Q: What does r²SCAN give for tetragonal Cu2 Dy1 Si2 (I4/mmm, #139)?
A: The C_abs/V of a small sphere in water (400–700 nm) is 15 μm²/μm³ and the C_abs/V of a small sphere in water (700–1350 nm) is 6.4 μm²/μm³.

Task: estimate the r²SCAN result for tetragonal Al1 P3 Pt7 Sr2 (I-4m2, #119).
Answer: mean Sr Bader volume 15.8 Å³, mean Pt Bader volume 20.3 Å³, mean Al Bader volume 5.9 Å³ and mean P Bader volume 15.3 Å³

Task: estimate the r2SCAN+rVV10 result for Ra(OH)Cl·2H2O (P4/nmm).
Answer: dNN(O–H) 0.96 Å, dNN(Ra–O) 2.83 Å and dNN(Ra–Cl) 3.28 Å

Task: estimate the r²SCAN result for Li7Sn2 (Cmmm).
Answer: compression modulus 29 GPa

Q: What does r2SCAN+rVV10 give for triclinic Ga2 Mn1 S1 Te3 (P1, #1)?
A: The magnitude of the S quadrupole coupling constant is 16.4 MHz and the highest zero-field quadrupole resonance frequency of the S nuclei is 8.94 MHz.

Q: What does r2SCAN+rVV10 give for rhombohedral As1 Sr3 (R-3m, #166)?
A: The dNN(Sr–As) is 3.06 Å and the first-neighbor distance r(Sr–Sr) is 4.12 Å.

Q: What does r²SCAN give for monoclinic Ca2 Cu7 Ga3 (P2/m, #10)?
A: The worst-axis ρ0λ is 14.8 ×10⁻¹⁶ Ω m².

Q: What does r²SCAN give for orthorhombic C1 Ge1 Ta3 (Cmcm, #63)?
A: The electronic density of states at the Fermi level N(EF) is 0.36 per eV per atom.

Q: What does r²SCAN give for orthorhombic In4 Ni4 Y3 (Immm, #71)?
A: The Y 4d projected DOS at the Fermi level (states/eV per Y atom) is 0.83, the Ni 3d projected DOS at the Fermi level (states/eV per Ni atom) is 0.48, the In 5s projected DOS at the Fermi level (states/eV per In atom) is 0.045 and the In 5p projected DOS at the Fermi level (states/eV per In atom) is 0.46.

Q: What does r²SCAN give for monoclinic Co2 La6 Mg1 (C2/m, #12)?
A: The worst-axis ρ0λ is 34.5 ×10⁻¹⁶ Ω m².

Q: What does r2SCAN+rVV10 give for NaCeBr4 (C2/m)?
A: The distance to the convex hull is 68 meV atom⁻¹, the energy of cohesion is 3.89 eV atom⁻¹ and the ρ_calc is 3.98 g/cm^3.

Task: estimate the r²SCAN result for monoclinic B3 Cd4 Gd1 O10 (Cm, #8).
Answer: ΔHf -2.23 eV atom⁻¹